Calculated properties

Q: What does DFT-r2SCAN give for a neutral O vacancy in NbSiO4 (I41/amd) (O-rich)?
A: The defect formation energy is 5.5 eV.

Q: What does DFT-HSE06 give for Rb$_{2}$CaHgF$_{6}$ (R3)?
A: The computed band gap is 5.2 eV.

Task: estimate the DFT-r2SCAN result for calcium strontium orthosilicate (SrCaSiO$_{4}$) (P2$_{1}$/c).
Answer: computed band gap 5.5 eV

Task: estimate the r²SCAN+rVV10 result for Rb$_{3}$Hf$_{2}$I$_{7}$ (C2/c).
Answer: net moment 0.0 μB/atom

Q: What does DFT-HSE06 give for FeSiN2 (Pna21)?
A: The computed band gap is 3.4 eV.

Q: What does r²SCAN+rVV10 give for HfGeO4 (I41/a)?
A: The mean electron mass is 0.89 m_e.

Q: What does DFT-r2SCAN give for Ca5O4S (R-3m)?
A: The volume is 15 Å³/atom.

Q: What does G0W0 with the Bethe-Salpeter equation (from r²SCAN) give for Ca$_{2}$CdO$_{3}$ (C2/m)?
A: The energy of the lowest direct exciton by G0W0 and the Bethe-Salpeter equation is 4.41 eV and the computed binding energy of the exciton that the optical gap counts is 0.30 eV.

Q: What does r²SCAN+rVV10 give for InAlTe$_{2}$ (I4/mcm)?
A: The density is 5.44 g/cm³, the energy above competing phases is -10 meV/atom and the cohesive energy is 3.30 eV/atom.

Task: estimate the DFT-r2SCAN result for Fe$_{2}$ZrSi (Fm$\bar{3}$m).
Answer: bulk modulus 219 GPa

Q: What does DFT-r2SCAN give for CoGaSn (F$\bar{4}$3m)?
A: The volume is 17 Å³/atom.

Task: estimate the r²SCAN+rVV10 result for LiGdHg$_{7}$Cd$_{7}$Te$_{8}$Se$_{8}$ (P1).
Answer: density 6.60 g/cm³, energy above competing phases 82 meV/atom and cohesive energy 2.47 eV/atom

Q: What does DFT-HSE06 give for LaGdCl6 (R3)?
A: The computed band gap is 6.1 eV.

Task: estimate the r²SCAN+rVV10 result for CsRh$_{4}$Pd$_{6}$Zn$_{4}$As$_{4}$ (I4/mmm).
Answer: density 8.94 g/cm³, energy above competing phases 38 meV/atom, cohesive energy 4.23 eV/atom and states at Fermi level 0.27 per eV per atom

Task: estimate the DFT-HSE06 result for scandium molybdate (Sc$_{2}$Mo$_{3}$O$_{12}$) (P$\bar{4}$2$_{1}$m).
Answer: computed least direct gap 4.70 eV

Q: What does DFT-HSE06 give for AlTiNbO$_{6}$ (I4)?
A: The computed band gap is 4.5 eV.

Task: estimate the DFT-r2SCAN result for Mn$_{3}$N (Pmma).
Answer: bulk modulus 109 GPa

Q: What does r²SCAN+U give for Y$_{3}$VO$_{6}$ (R$\bar{3}$)?
A: The shear modulus is 26 GPa and the Young's modulus is 73 GPa.

Q: What does DFT-r2SCAN give for Ba$_{2}$AgTaO$_{5}$ (Cmcm)?
A: The density is 7.32 g/cm³, the energy above competing phases is 34 meV/atom and the cohesive energy is 5.93 eV/atom.

Task: estimate the r²SCAN+rVV10 result for Ru$_{3}$BiSb$_{5}$ (P2$_{1}$).
Answer: density 9.54 g/cm³, energy above competing phases 14 meV/atom and cohesive energy 4.30 eV/atom

Task: estimate the DFT-r2SCAN result for KNaBa$_{2}$B$_{12}$Se$_{2}$ (I$\bar{4}$m2).
Answer: computed band gap 0.7 eV

Q: What does r²SCAN+U give for Ni$_{31}$MnO$_{32}$ (Pmmm)?
A: The bulk modulus is 211 GPa.

Task: estimate the G0W0@r²SCAN result for Ba$_{12}$Ga$_{3}$AlTe$_{2}$O$_{24}$ (Pm).
Answer: computed band gap by G0W0 4.65 eV

Q: What does r²SCAN+rVV10 give for Mg2Rh (I4/mmm)?
A: The energy of formation is -0.4 eV/atom.

Task: estimate the DFT-r2SCAN result for Ba$_{2}$LaV$_{2}$O$_{7}$ (I4/mmm).
Answer: computed least direct gap 0.29 eV

Q: What does DFT-r2SCAN give for MnPdHg (Cc)?
A: The energy of formation is -0.2 eV/atom.

Q: What does r²SCANh give for zinc tantalate (ZnTa$_{2}$O$_{6}$) (P321)?
A: The computed least direct gap is 4.75 eV, the density is 8.43 g/cm³ and the energy above competing phases is 38 meV/atom.
In experiments on ZnTa2O6 (Pbcn), the band gap is 4.36 eV.

Q: What does DFT-r2SCAN give for a (012) slab of ZrPdAgAu (Pmn2$_{1}$)?
A: The surface energy is 1.4 J/m2.

Task: estimate the r²SCAN+rVV10 result for PbBi$_{8}$Sc$_{7}$Te$_{24}$ (R3m).
Answer: shear modulus 16 GPa and Young's modulus 41 GPa

Q: What does DFT-r2SCAN give for Sr$_{4}$RhSn$_{2}$O$_{10}$ (P2$_{1}$/c)?
A: The volume is 14 Å³/atom.

Q: What does DFT-r2SCAN give for lanthanum gallium garnet (La$_{3}$Ga$_{5}$O$_{12}$) (P1)?
A: The density is 6.54 g/cm³ and the cohesive energy is 5.65 eV/atom.

Task: estimate the DFT (LDA) result for In$_{2}$Ti$_{8}$N$_{7}$ (P$\bar{6}$m2).
Answer: net moment 0.0 μB/atom